Calculated properties

crystal  theory  remark  result
beryllium-doped BP with a dopant concentration of 10^18.25 cm⁻³, grown at 1100 °C and anion share 1  Ours   (r²SCAN)  -  log₁₀ of the valence-band hole concentration in cm⁻³ 18.04; E$_A$ − E$_V$ 0.0727 eV; decimal logarithm of the compensation charge density in cm⁻³ 14.1; supersaturation of the dopant 0.0106 eV
675 °C-annealed MoS$_2$ with a WS$_2$ content of 25% and tantalum doping of 10^18.5 cm⁻³ (growth conditions: 1100 °C, anion share 0.6, 10^−4 bar hydrogen)  Ours   (r²SCAN)  hydrogen from H2 or its compound with the anion, whichever gives it the lower chemical potential  log₁₀ of the valence-band hole concentration in cm⁻³ 18.00; log₁₀(solubility/cm⁻³) 20.86; supersaturation of the dopant -1.25 eV
niobium-doped MoS$_2$ with a dopant concentration of 10^20.5 cm⁻³, grown at 1100 °C and anion share 0.85  HSE06 defect energies with mass action  -  log₁₀ of the valence-band hole concentration in cm⁻³ 20.50; log₁₀(solubility/cm⁻³) 20.67; supersaturation of the dopant -0.122 eV
sodium-doped SnO with a dopant concentration of 10^19.6 cm⁻³, grown at 495 °C and anion share 1  VASP (PBEsol with hybrid band edges)  -  log₁₀ of the valence-band hole concentration in cm⁻³ 19.47; decimal logarithm of the compensation charge density in cm⁻³ 15.28